First-principles data

## Cu16Hg7ReSi8Te24S8 in Cm
DFT-r2SCAN results
formation energy from the elements: -0.16 eV atom⁻¹

## cubic MgLi2Ge in F-43m, no. 216
r2SCAN+rVV10 results
net magnetic moment μ: 0.00 μB/atom

## hexagonal Sn7Rh12Ca2 in P-6, no. 174
the RPA on formation and cohesion (on r2SCAN's orbitals) results
remark: from white Sn
ΔEf^RPA: -0.48 eV atom⁻¹

## tetragonal CrW8 in I4/mmm, no. 139
DFT-PBEsol results
volumetric mass density: 18.41 g/cm³
formation energy ΔEcp relative to the most competing phases: 43 meV/atom
N(EF): 0.45 per eV per atom